Calculated properties

compound & case & method & remark & base-10 logarithm of the uptake rate on Ru(0001) relative to SiOCH at 150 °C & base-10 logarithm of the uptake rate on Ru(0001) relative to SiOCH at 250 °C & base-10 logarithm of the uptake rate on Ru(0001) relative to SiOCH at 350 °C \\
\hline
adsorbate-free Ru(0001) against model SiOCH (methylated a-SiO$_{2}$, 2.8 Si-bound CH$_{3}$ and 1.4 OH per square nanometre) & initial uptake of (ethylcyclopentadienyl)(pyrrolyl)ruthenium after the inhibitor aniline (100 Pa; a layer with a one-molecule gap in each cell wherever it stays), precursor at 10 Pa & transition-state theory on optB88-vdW//r²SCAN+rVV10 (no better than guessing on published processes) & r2SCAN+rVV10 missed its lab check on sticking probabilities; first steps on ideal surfaces, not a film's selectivity; one patch of a glass that a learned potential made; the slab may have a lower form; this approach missed its lab check on selectivity; uptake on Ru(0001) may be too high; uptake on SiOCH is rough & 10.0 & 8.2 & 7.0 \\